{"compound": "tetragonal HfRhRuSc", "space_group": "P4mm, tetragonal", "method": "r2SCAN", "resistivity times mean free path along worst axis [×10⁻¹⁶ Ω m²]": 31.2}
{"compound": "orthorhombic FeNZr3", "space_group": "Cmcm, orthorhombic", "method": "r2SCAN", "resistivity times mean free path along worst axis [×10⁻¹⁶ Ω m²]": 47.5}
{"compound": "hexagonal B8MgTa3", "space_group": "P6/mmm, hexagonal", "method": "r2SCAN", "resistivity times mean free path along worst axis [×10⁻¹⁶ Ω m²]": 19.9}
{"compound": "orthorhombic Al2Mg8Zn", "space_group": "Immm, orthorhombic", "method": "r2SCAN", "resistivity times mean free path along worst axis [×10⁻¹⁶ Ω m²]": 14.1}
{"compound": "rhombohedral Ga3MgZn2", "space_group": "R-3m, rhombohedral", "method": "r2SCAN", "resistivity times mean free path along worst axis [×10⁻¹⁶ Ω m²]": 17.0}
{"compound": "Sc2AgAu", "space_group": "P4/mmm", "method": "r2SCAN", "resistivity times mean free path along worst axis [×10⁻¹⁶ Ω m²]": 10.3}
{"compound": "orthorhombic IrMg2RuSn4", "space_group": "Amm2, orthorhombic", "method": "r2SCAN", "resistivity times mean free path along worst axis [×10⁻¹⁶ Ω m²]": 36.3}
{"compound": "FeNi9Ge2", "space_group": "P4/mmm", "method": "r2SCAN", "resistivity times mean free path along worst axis [×10⁻¹⁶ Ω m²]": 35.3, "spin polarisation of current [%]": 65}